Computed values

Calculations on Sc4Ag2LiAl in R-3m with PET-OMat-S (machine-learned potential) yield a bulk modulus of 65 GPa.

Calculations on TiTe3 in P21/m with r2SCAN+D3(BJ) yield a volume of 27.1 Å³ per atom.